Computed values

amorphous In-Ga oxide (In:Ga = 2:1), O atom (bonded to 4 In; 3.49 Å from the defect) at an O vacancy holding two H (charge 0; as two H on metals; the missing O was bonded to 2 In and 1 Ga; nearest metals Ga at 1.9 Å, In at 2.0 Å, In at 2.1 Å, In at 3.4 Å and In at 3.8 Å) by r²SCAN (remark: such values missed their lab check; a learned potential made the glass; the structure isn't a minimum in HSE06; includes a lasting rearrangement of the glass) => ¹⁷O C_Q 2.28 MHz, quadrupolar asymmetry 0.72
Si0.5Ge0.5(100)-(2×1), with one H on each dimer atom, then modified (added HCl: 3.3 per nm²), recoil ejection of H from the surface, kick along the outward normal to the H atom, which has 1 H-Ge bond to the surface and lies 2.10 Å below the highest atom, 1.22 nm² cell at 0 K, one trajectory after a recoil of 3.337 eV by r²SCAN molecular dynamics => H restoring force (t = 2.26 fs) 2.71 eV/Å, H restoring force (t = 5.26 fs) 2.21 eV/Å, H restoring force (t = 9.77 fs) 0.69 eV/Å, H restoring force (t = 16.15 fs) 0.27 eV/Å, H restoring force (t = 24.37 fs) 0.10 eV/Å
amorphous In-Ga-Zn oxide (In:Ga:Zn = 2:3:1), O atom (bonded to 1 In and 2 Ga; 3.47 Å from the defect) at interstitial H (charge -1; as a hydroxyl; nearest metals Ga at 2.6 Å, Ga at 2.6 Å, Ga at 2.8 Å, Ga at 3.4 Å and Zn at 3.4 Å) by r²SCAN (remark: such values missed their lab check; a learned potential made the glass; it may ionize in a larger cell; metals trap two of the electrons, and in HSE06 such forms are almost never as stable as charge +1) => ¹⁷O C_Q 5.12 MHz, quadrupolar asymmetry 0.63
third intermediate along the aqueous, H3PO4-aided hydrolysis pathway of silicon nitride, modeled as Si-N bond cleavage in the Si(NH2)3-NH2 cluster, 3 further explicit waters, etchant at 1 mol/L, associative path; at this point: adduct by ωB97M-V/SMD//B3LYP-D4 => Wiberg bond order (WBO) of the silicon–nitrogen bond to the leaving group 0.86, IAO atomic charge on the departing N atom -1.03 e
shorted parallel-plate capacitor made of (0001)-oriented WZ AlN and (111)-oriented, titanium-terminated TiN electrodes, 8 cation planes thick, rock-salt TiN strained to fit the film, abrupt single-domain model, with 1/3 N added for each outermost cation at its top interface by LDA on r²SCAN+rVV10 geometries (remark: not checked against measurements) => polarisation-induced change in mean electron barrier Δφ_n (both interfaces, up state minus down state) -0.11 eV, excess energy of the P↑ state over the P↓ state -1.71 J/m²
PbF2 (bulk) (space group Fm-3m), etch reaction PbF2(s) + TMEDA(g) → PbF2(TMEDA)(g) (TMEDA = tetramethylethylenediamine) by rev-vdW-DF2//r²SCAN+rVV10 (remark: only r2SCAN+rVV10 has a lab check's verdict) => net reaction energy per atom removed 0.99 eV
a-In–Ga–Zn–O with cation ratio In:Ga:Zn = 5:1:3, H atom (of a hydroxyl; nearest O at 0.992 and 1.78 Å; its O has In at 2.21 Å (which has 6 O), In at 2.24 Å (5 O), In at 2.37 Å (6 O)) at interstitial H (charge +1; as a hydroxyl; nearest metals Ga at 2.5 Å, In at 2.6 Å, In at 2.6 Å, In at 2.9 Å and In at 3.1 Å) by LAK on r²SCAN geometries (remark: such values missed their lab check, which had only other elements; a learned potential made the glass) => C_Q (e²qQ/h) of ²H 0.215 MHz, quadrupolar asymmetry 0.05
first intermediate on the aqueous Si–N cleavage pathway for H3PO4-assisted water attack on the silicon nitride cluster Si(OH)3-NHSi(NH2)3, 3 further explicit waters, etchant at 1 mol/L, associative path; at this point: adduct by B3LYP-D4/C-PCM => internuclear distance of the scissile Si–N bond to the leaving group 1.740 Å
h-BN (space group P63/mmc), Al on B's site next to C on B's site, at the measured lattice, charge 0, spin 1/2, about C1 symmetry, nucleus: B with 3 N at 1.41 to 1.49 Å, 2.58 Å from the atom with the most spin by HSE06 (remark: in a test radical the isotropic part was over 25% off the all-electron value) => smallest-magnitude principal value of the ¹¹B hyperfine tensor -0.43 MHz, intermediate-magnitude principal value of the ¹¹B hyperfine tensor 1.54 MHz, largest-magnitude principal value of the ¹¹B hyperfine tensor 7.95 MHz, core-polarization contribution to the ¹¹B isotropic hyperfine coupling constant -4.12 MHz
vapor-phase silylation Pt(CH3)2(1,5-cod) + SiH2Cl2 → Pt(SiHCl2)(CH3)(1,5-cod) + CH4, cod: 1,5-cyclooctadiene by PBE0-D3(BJ)//ωB97X-D3(BJ) (remark: not checked against measurements) => enthalpy of the singlet transition state for step 2 of 2 relative to the separated reactants at 298 K 26.9 kJ/mol
F-modified AlN(0001) surface (3 F per 4 top Al) after exchanging 3.0 N per nm² for 3 F each, reaction N(surface) + 3/2 F2(g) → 3 F(surface) + 1/2 N2(g), 1.00 nm² slab cell by rev-vdW-DF2//r²SCAN+rVV10 (remark: not checked against measurements; a rebuilt layer, which a real surface needn't reach; the polar slab has an unscreened field) => avg. reaction energy, zero to current coverage -11.51 eV
lone aluminum adatom at a B step on Al(111) whose edge has nickel in every second site by transition-state theory on r²SCAN+rVV10 (remark: this method missed its lab check on barriers; the adatom is metastable, as it's lower once it enters or rearranges the surface; a lower route may have been missed; probably depends on the cell's size; the clean slab's structure differs between functionals; the added element's arrangement is assumed) => single-path rate of adatom descent at the step via atomic exchange at 25 °C 2.4e+09 s⁻¹, single-path rate of adatom descent at the step via atomic exchange at 100 °C 1e+10 s⁻¹, single-path rate of adatom descent at the step via atomic exchange at 250 °C 5.5e+10 s⁻¹, single-path rate of adatom descent at the step via atomic exchange at 400 °C 1.4e+11 s⁻¹
antipolar orthorhombic (Pbca) Hf0.5Zr0.5O2 co-doped with 3.12 cat.% Mg and 3.12 cat.% W, zero external stress, random alloy modelled by one Hf15Zr15MgWO64 SQS by LDA (remark: not checked against measurements) => ΔE relative to the polar Pca2_1 phase -16.0 meV per formula unit
IGZO (ZnInGaO4) (space group R3m, #160), Pb-for-Zn substitution (PbZn), ordered host, 1×10²⁰ defects per cm³ in charge state +2, excluding free-carrier scattering by r²SCAN + T-matrix and Boltzmann transport (remark: this method missed its lab check on dopants that give free carriers; the defect's scattering is probably a little low; the real, disordered material conducts heat much less well) => mode-averaged phonon-defect scattering rate at 0.5 THz with only the interatomic force constants (IFCs) perturbed 0.022 ns⁻¹, mode-averaged phonon-defect scattering rate at 1 THz with only the interatomic force constants (IFCs) perturbed 0.34 ns⁻¹, mode-averaged phonon-defect scattering rate at 1.5 THz with only the interatomic force constants (IFCs) perturbed 2.6 ns⁻¹, mode-averaged phonon-defect scattering rate at 2 THz with only the interatomic force constants (IFCs) perturbed 7.7 ns⁻¹, mode-averaged phonon-defect scattering rate at 3 THz with only the interatomic force constants (IFCs) perturbed 53 ns⁻¹, mode-averaged phonon-defect scattering rate at 4 THz with only the interatomic force constants (IFCs) perturbed 34 ns⁻¹
substitutional Al on the W site next to S vacancy in freestanding 2H-WS2 monolayer by HSE06 => q_max (stable charge states) 1 e, smallest stable q (signed) -1 e
chlorinated monoclinic HfO2(-111), with 2.3 terminal Cl and 6.9 bridging Cl per nm², recoil ejection of Cl from the surface, kick 50° from the outward normal at a random open azimuth to the Cl atom, which has 1 Cl-Hf bond to the surface and is outermost, 1.31 nm² cell at 0 K, one trajectory after a recoil of 9.236 eV by r²SCAN molecular dynamics => Cl kinetic energy perpendicular to the surface at 11.64 fs 3.16 eV, Cl kinetic energy perpendicular to the surface at 25.7 fs 2.38 eV, Cl kinetic energy perpendicular to the surface at 39.38 fs 1.93 eV, Cl kinetic energy perpendicular to the surface at 55.43 fs 1.56 eV, Cl kinetic energy perpendicular to the surface at 73.83 fs 1.25 eV, Cl kinetic energy perpendicular to the surface at 94.5 fs 1.07 eV
4H-SiC (space group P63mc), Be on Si's site next to interstitial F, 4H polytype, charge 0, spin 1/2, on the hexagonal site of Si, about Cs symmetry, nucleus: C with 4 Si at 1.88 to 1.89 Å, 2.87 Å from the atom with the most spin, mean of 2 alike by DD-PBE0 on HSE06 geometries => carbon-13 contact hyperfine coupling 11.4 MHz, anisotropic ¹³C HFC A_aniso (A∥ = A_iso + 2A_aniso) 4.30 MHz, site spin magnetisation (Voronoi-cell integration) 0.037 electrons
a-In–Ga–Zn–O with cation ratio In:Ga:Zn = 3:2:1, O atom (neighbours Ga at 1.82 Å (which has 4 O), In at 2.09 Å (6 O), In at 2.14 Å (6 O)), pristine structure from quench run 4 by HSE06 ΔSCF on r²SCAN geometries (remark: not checked against measurements; a learned potential made the glass) => O 1s chemical shift in binding energy, referenced to the average of all O sites in the defect-free film -0.55 eV
zinc(II) oxide (ZnO), pair made of a Si-for-Zn substitution and an Ag-for-Zn substitution (SiZn–AgZn), charge +1, C1 symmetry, atom: the defect's Si, with 4 O as neighbours by r²SCAN => largest principal self-force constant with all other atoms frozen 44.3 eV/Å², self-force constant along the middle principal axis with the rest of the lattice frozen 37.9 eV/Å², on-site force constant along the softest direction (all other atoms fixed) 37.3 eV/Å²
B-for-Ta substitution in amorphous TaB2, mean value over the sites sampled by RPBE on r²SCAN geometries (remark: not checked against measurements; a learned potential made the glass; some hops differ from the host atom's; only 2 sites gave a value; sites were chosen for an easy hop of the host's atom) => vacancy-hop activation energy relative to Ta self-diffusion (migration barrier difference minus binding energy) -1.94 eV
a-Ga-Zn-O (cation ratio Ga:Zn = 1:2), Zn atom (bonded to 4 O at 1.90 to 2.02 Å), pristine structure from quench run 5 by r²SCAN with semicore states (remark: such values missed their lab check; a learned potential made the glass) => ⁶⁷Zn quadrupolar coupling constant C_Q -18.2 MHz
Al/Nb co-doped orthorhombic Pbcn HfO2 with 6.25% Al and 6.25% Nb on the cation sites, epitaxially strained to the (001) plane of the polar phase at -2% biaxial strain, in its own lowest-energy orientation, single Hf28Al2Nb2O64 SQS by LDA (remark: not checked against measurements) => relative energy (polar Pca2_1 film = 0) 46.8 meV per formula unit
diamond(111):H at full coverage (one H per topmost C atom), ordered monolayer of the alkene C6H12 (C-H* + R-CH=CH2 → C-CH2CH2R*, R = butyl), packing density 4.56 molecules/nm², 1 per supercell by rev-vdW-DF2 (remark: this kind of calculation missed its lab check; such tilts were far too large) => inclination of the molecular tails to the surface normal 22 °
interstitial O near the Si2N2O/Si(001) interface, distance 4.4 Å into a-Si2N2O from interface 1, bonding: 2 Si (charge 0), 3 Si (charge -2), E_F = VBM of Si, referenced to O2 molecules by r²SCAN (remark: one site in one model; not converged with the cell's size; not checked against measurements) => defect formation energy in charge state -2 0.50 eV
ZnO:Ce with compensating cation vacancies, layered hexagonal with the layers fixed flat, cation-site fractions 2.08% Ce and 2.08% vacant, zero external stress, random alloy modelled by one Zn46CeO48 SQS by r²SCAN+rVV10 => average effective coordination number of Zn 4.4, average length of bonds to Zn 2.020 Å, average effective coordination number of Ce 3.9, average length of bonds to Ce 2.166 Å, average effective coordination number of O 4.3, average length of bonds to O 2.023 Å
gaseous Mo(NtBu)(NH2), name: amido(tert-butylimido)molybdenum by binary-encounter-Bethe (BEB) theory on G0W0 levels//ωB97X-D3(BJ) (remark: not checked against measurements) => total ionization cross section at an incident electron energy of 50 eV 22.5 Å², total ionization cross section at an incident electron energy of 70 eV 23.5 Å², total ionization cross section at an incident electron energy of 100 eV 22.7 Å², total ionization cross section at an incident electron energy of 200 eV 17.9 Å², total ionization cross section at an incident electron energy of 500 eV 10.4 Å², total ionization cross section at an incident electron energy of 1000 eV 6.32 Å²
TiN(111), with a full layer of O in the places of the next N, one impact of a neutral 25 eV Ar atom, 0° incidence, line of flight 0.46 Å from O located 0.9 Å above the top and 1.34 Å from Ti located at the top, surface temperature 0 K, depths relative to the host's highest atom, below positive by r²SCAN molecular dynamics (remark: one trajectory, not a mean) => total kinetic energy of the slab atoms after 210.9 fs 8.90 eV, total kinetic energy of the slab atoms after 253 fs 6.81 eV
bilayer of a-HfO2 on top of a-InGaZn4O7, O atom (bonded to 1 H at 1.00 Å, 2 Zn at 2.04 to 2.05 Å and 1 In at 2.14 Å; bonded to the added H; 2.2 Å into the amorphous InGaZn4O7 from the interface) at an O vacancy with added 2 H (charge +4; 2.0 Å into the amorphous InGaZn4O7 from the interface) in a stack by PBEsol ΔSCF on HSE06 geometries (remark: atoms' shifts narrowly missed their lab check; one small model of the interface; includes a wider rearrangement of the stack; the passivant doesn't stay bonded at the defect) => O 1s core-level shift relative to the same atom in the defect-free structure 2.20 eV, O 1s chemical shift due to initial-state effects, relative to the same atom in the defect-free system 1.50 eV, final-state (screening) contribution to the O 1s binding energy shift relative to the same atom in the defect-free structure 0.70 eV
a-In-Ga-O (cation ratio In:Ga = 1:1), Ga atom (bonded to 4 O; 3.91 Å from the defect) at an O vacancy (charge 0; the missing O was bonded to 1 In and 2 Ga; nearest metals Ga at 1.4 Å, In at 1.9 Å, Ga at 2.2 Å, In at 3.6 Å and Ga at 3.7 Å) by LAK on r²SCAN geometries (remark: such values missed their lab check; a learned potential made the glass) => ⁷¹Ga C_Q -10.3 MHz
Al2SiO5 on (0001)-oriented GaN, N atom (bonded to 1 Ge at 1.92 Å and 3 Ga at 1.96 to 2.02 Å; bonded to the added Ge; 1.5 Å into the GaN from the interface at the Ga face (0001) of GaN) at a Ga dangling bond (backed by three N) with Ge in place of the Ga (charge +1; spin moment 1 μB; 0.9 Å into the GaN from the interface at the Ga face (0001) of GaN) in a stack by PBEsol ΔSCF on HSE06 geometries (remark: atoms' shifts narrowly missed their lab check; one small model of the interface; the mean of any spin-split line) => N 1s core-level shift relative to the same atom in the defect-free structure 0.92 eV
pristine palladium (111) substrate, surface Pd atom (bonded to 9 Pd, and to C of the adsorbate; 0.2 Å above the adsorbate-free surface's top heavy atom) beside intact adsorbed pyridine, adsorbate coverage of 0.95 per nm² by PBEsol ΔSCF on r²SCAN+rVV10 geometries (remark: its lab check passed, but had no case like this) => BE(Pd 3d5/2) relative to the Fermi edge with single-line experimental calibration 335.34 eV, Pd 3d5/2 CLS relative to the substrate component 0.25 eV
(101) surface of α-cristobalite SiO2 with 4.9 Q³ silanols/nm², band of the symmetric C-H stretch of CH3 bonded to Si (3 modes per cell) at the reacting site before the step O-SiMe3* + WF6 → O-WF5* + SiMe3F (earlier: SiMe3(NMe2) binds at O-H and loses NMe2 as HNMe2), 1.6 nm² per periodic cell by rev-vdW-DF2 (remark: not checked against measurements) => per-cell infrared absorption intensity for light polarized normal to the surface 2.5 km/mol